crystal  space group  system  method  remark  net p spin on the atom (in its PAW sphere) [electrons]
wurtzite AlN  -  Mg on the Al site adjacent to C on the N site, charge 0, spin 1, about Cs symmetry, nucleus: N with 3 Al at 1.84 to 1.87 Å and 1 Mg at 1.99 Å, 3.33 Å from the atom with the most spin, mean of 2 alike  HSE06  the ground state is unsure  0.029
HfO2  Pca21  Al on Hf's site next to F on O's site, charge -1, spin 1/2, on the O site with 3 Hf at a mean 2.10 Å, about C1 symmetry, nucleus: O with 4 Hf at 2.10 to 2.27 Å, 2.27 Å from the atom with the most spin  HSE06  this charge is never the stable one; the electron may be partly the host's own  0.025
rutile GeO2  P42/mnm  Mo on Ge's site, charge 0, spin 1, about D2h symmetry, nucleus: O with 3 Ge at 1.87 to 1.92 Å, 3.46 Å from the atom with the most spin, mean of 4 alike  HSE06  -  0.003
hexagonal La2O3  -  Zr on the La site adjacent to N on the O site, charge +3, spin 1/2, on the O site with 4 La at a mean 2.39 Å, about C1 symmetry, nucleus: O with 1 N at 1.36 Å and 5 La at 2.61 to 2.94 Å, 1.36 Å from the atom with the most spin  HSE06  -  0.178